First-principles data

Formula, Symmetry, Case, Theory, Remark, Result
Hf5N4, I4/m, "(100) surface, 10.6 Å film", r²SCAN+D3(BJ), -, work function 2.80 eV
GeIn2Pd5, Pbam, "substitutional zinc on the indium site, 1 in 8", N12, doubtful: it includes the strain energy of another functional's geometry, substitution energy 0.10 eV